Simulation summary

| formula | case | functional | remark | result |
|---|---|---|---|---|
| amorphous InGaZnO4 quenched at 270 K/ps | Zn atom (bonded to 3 O; to 4 O without the defect; 2.33 Å from the defect) at an O vacancy (charge +2; the missing O was bonded to 1 In, 1 Ga and 2 Zn; nearest metals Zn at 1.6 Å, In at 2.3 Å, Zn at 2.3 Å, Ga at 2.7 Å and In at 3.4 Å) | HSE06 on r2SCAN geometries | such values missed their lab check; a learned potential made the glass | C_Q(⁶⁷Zn) 56.2 MHz |
| the aqueous conversion of [Bi(NH3)(H2O)7]³⁺ (dodecahedral, singlet) to [Bi(NH3)(H2O)5]³⁺ (pentagonal pyramidal, singlet) | balanced by liquid water | LC-ωPBE-D3(BJ)/SMD//B3LYP-D4 with no outer waters | not checked against measurements | standard ΔG at 25 °C 5.7 kJ/mol |
| gas-phase dissociative ionization e⁻ + Al(EtCp)Me2 → AlMe2⁺ + EtCp + 2 e⁻ | - | r2SCAN-D4//ωB97X-D3(BJ) | not checked against measurements | Eth (thermochemical, 0 K) 9.43 eV |
| SiO2 on the polar planes of SiC (4H polytype) | Si atom (bonded to 3 O at 1.62 to 1.65 Å; 1.4 Å from the defect's centre; 3.1 Å into the amorphous SiO2 from the interface at the C face (000-1) of 4H-SiC) at an O vacancy (charge 0; 3.8 Å into the amorphous SiO2 from the interface at the C face (000-1) of 4H-SiC) in a stack | HSE06 | one small model of the interface | ground-state intrinsic atomic orbital (IAO) charge on the silicon atom 1.41 e |
| β-Ga2O3:Ce (C2/m) with [Ce] = 1.6×10²¹ cm⁻³ (4.17% of the Ga sites) | periodically repeated neutral dopants, site with 6 O neighbors and point symmetry m, r2SCAN lattice constants of the pristine host, no SOC | HSE06 on r2SCAN geometries | not checked against measurements | total magnetic moment per dopant 1 μB; local magnetic moment of Ce 0.93 μB; spin moment on the atoms adjacent to Ce -0.02 μB |
| amorphous Ga-Zn-O with Ga:Zn = 5:1 | O atom (bonded to 2 Ga and 1 Zn; 3.87 Å from the defect) at an O vacancy (charge 0; the missing O was bonded to 3 Ga; nearest metals Ga at 1.6 Å, Ga at 1.6 Å, Ga at 2.3 Å, Ga at 3.3 Å and Ga at 3.7 Å) | LAK on r2SCAN geometries | such values missed their lab check; a learned potential made the glass | ¹⁷O NMR quadrupolar coupling parameter C_Q 3.88 MHz |
| octafluorocyclobutane adsorbed on Si(110), with one H on each top Si atom | coverage 0.80 per nm², intact | ωB97M-V//r2SCAN+rVV10 | not checked against measurements | ΔE_ads (negative means binding) -0.31 eV |
| an O vacancy in amorphous In-Ga oxide (In:Ga = 3:1) | 180-atom sample no. 4, Fermi level at the conduction band minimum, against ½O2 | HSE06 (relaxed in HSE06) | a learned potential made the glass; not checked against measurements; the highest saddle's energy is only estimated; corrected for the glass's own relaxation; a lower path may be missing | E_form,min + E_mig (long-range), charge +2 2.41 eV |
| otherwise H-covered In0.25Ga0.75N(0001) | reaction NH3(g) + CH3* → NH2* + CH4(g) (exchange with a surface group; the molecule's H atom bonds to the surface group's C atom, and the rest of the molecule stays on the surface) at a surface Ga atom, H on three top atoms in four, a neighbouring Ga bears H, 1.11 nm² cell | r2SCAN+rVV10 | one random arrangement of the alloy | net Bader charge of the reacting Ga atom at the saddle point 1.63 e; net Bader charge of the reacting C atom at the saddle point -0.45 e; net Bader charge of the reacting N atom at the saddle point -1.25 e; net Bader charge of the reacting H atom at the saddle point 0.35 e |
| the gas-phase dissociative electron attachment e⁻ + AlMe2(CF3) → AlMe2⁻ + CF3 | - | ωB97M-V//ωB97X-D3(BJ) | not checked against measurements | Eth (thermochemical, 0 K) 2.78 eV |
| CH3CH(CH3)N_ads → CH3C(CH3)N_ads + H_ads on aluminum-terminated theta-phase CuAl2(001) | - | harmonic transition-state theory on r2SCAN+rVV10//rev-vdW-DF2 | the same calculation in rev-vdW-DF2 missed its lab check on barriers | lg(k_fwd/s⁻¹) at 200 °C 3.6; lg(k_fwd/s⁻¹) at 300 °C 5.3; lg(k_fwd/s⁻¹) at 400 °C 6.4; log₁₀(k_−1/s⁻¹), reverse step, per site with θ = 1 for each reacting adsorbate, T = 300 °C 12.9 |
| W (110), bare | reaction [S]* + SiH3(NiPr2) → NiPr2* + [S]SiH3 (SiH3(NiPr2) = (diisopropylamino)silane) at a full inhibitor layer of butanethiol (bound by BuSH → C4H9* + S* + ½ H2; 2.7 per nm²), at a gas pressure of 10 Pa, in a 1.48 nm² simulation cell | transition-state theory on rev-vdW-DF2//r2SCAN+rVV10 | not checked against measurements; from a constrained structure, not a true saddle; the final products' energy is unknown; with estimated vibrations | log10 of the net rate per site in s⁻¹ at 150 °C, ignoring competing reactions -38.2; log10 of the net rate per site in s⁻¹ at 250 °C, ignoring competing reactions -31.1; log10 of the net rate per site in s⁻¹ at 350 °C, ignoring competing reactions -26.3 |